HSE06 hybrid DFT predicts that tetragonal Co6TaHfSc4 [I4/mmm] has a calculated VBM–CBM gap of 0.00 eV.
v2-sregTM predicts that trigonal Al5Ag4Ni [P3m1] (biaxially strained by -2% in the (0001) plane) has a calculated VBM–CBM gap of 0.00 eV.
HSE06 hybrid DFT predicts that CdTiSeO6 [P-31c] has a calculated VBM–CBM gap of 3.39 eV.
r2SCAN meta-GGA predicts that tetragonal BiAlPt2ZrHf [I-4] (uniaxial strain ε = -2% along [001]) has a calculated VBM–CBM gap of 0.96 eV.
optB88-vdW predicts that Cd2LuPt [Cmcm] has a calculated VBM–CBM gap of 0.00 eV.
WC gives tetragonal SnZnCu2S4 [I-4] (pressurized to 8 GPa) a calculated VBM–CBM gap of 0.68 eV.
DFT-LDA gives C12H4Sb2Se2 [P-1] a calculated VBM–CBM gap of 0.00 eV.
HSE06 hybrid DFT gives hexagonal GaZnCo4N2 [P-6m2] a calculated VBM–CBM gap of 0.00 eV.
HISS predicts that orthorhombic TiMnCu2S4 [Fmm2] has a calculated VBM–CBM gap of 2.48 eV.
HSE06 hybrid DFT gives monoclinic HgPbBaO2Cl2 [Cm] a calculated VBM–CBM gap of 4.02 eV.
r2SCAN meta-GGA predicts that orthorhombic FeV15 [Cmmm] (pressurized to 8 GPa) has a calculated VBM–CBM gap of 0.00 eV.
HISS gives monoclinic C8H6Se2 [P2_1/c] (pressurized to 3 GPa) a calculated VBM–CBM gap of 3.08 eV.
HSE06 hybrid DFT predicts that monoclinic Al3CoW4 [Cm] has a calculated VBM–CBM gap of 0.00 eV.
PBEsol+SOC gives Mg2Sc2Co [I4/mmm] (at 2 GPa) a calculated VBM–CBM gap of 0.00 eV.
HSE06+D3 predicts that tetragonal Bi3S3O2 [I4/mmm] has a calculated VBM–CBM gap of 0.82 eV.
HSE06+D3 predicts that orthorhombic C4H6I2N2Zn [Cmcm] has a calculated VBM–CBM gap of 5.10 eV.
DFT (PBEsol) gives tetragonal AuPtTaMg [I-4m2] a calculated VBM–CBM gap of 0.00 eV.
DFT-LDA gives Hf2CSe MAX phase (biaxially strained by +1.6% in the (0001) plane) a calculated VBM–CBM gap of 0.00 eV.
DFT (PBEsol) predicts that tetragonal InAg2Sc3 [P4/mmm] (using the Sc3Zn2In cell parameters) has a calculated VBM–CBM gap of 0.00 eV.
HSE06 hybrid DFT predicts that SrGa2PtO6 [R-3] has a calculated VBM–CBM gap of 4.42 eV.
DD-r2SCANH gives orthorhombic AlInS2Se [Cmc2_1] a calculated VBM–CBM gap of 3.08 eV.
HSE06 hybrid DFT gives trigonal NiZn2K3Na3O6 [P31m] a calculated VBM–CBM gap of 0.00 eV.
WC predicts that cubic IrCoRuNb [F-43m] has a calculated VBM–CBM gap of 0.00 eV.
vdW-DF-cx gives triclinic C14H14N4O4 [P-1] (biaxially strained by +4.5% in the (100) plane) a calculated VBM–CBM gap of 1.60 eV.
r2SCANh gives monoclinic Sn2MoS5Se [Cm] (remark: doubtful) a calculated VBM–CBM gap of 0.47 eV.
r2SCAN meta-GGA predicts that trigonal In2ZrHf3C2 [P-3m1] (P-3m1 site ordering, fraction of unlike pairs = 0%) has a calculated VBM–CBM gap of 0.00 eV.
HSE06 hybrid DFT predicts that Ga6As3P2Sb [Cm] (+3% uniaxial strain along [001], other dimensions held) has a calculated VBM–CBM gap of 0.62 eV.
HSE12s predicts that CaMg5ZnCu [C2/m] has a calculated VBM–CBM gap of 0.00 eV.
HSE06 hybrid DFT predicts that tetragonal Ag3Ni12Pd [P4/mmm] has a calculated VBM–CBM gap of 0.00 eV.
HSE06 hybrid DFT gives orthorhombic Pb3Si2C3 [Fmm2] a calculated VBM–CBM gap of 0.00 eV.
GLLB-SC gives tetragonal Cd2GeTe4 [I-42m] a calculated VBM–CBM gap of 1.89 eV.
DFT-LDA predicts that tetragonal PtTiGe [P4/nmm] (biaxially strained by +1.5% in the (001) plane) has a calculated VBM–CBM gap of 0.00 eV.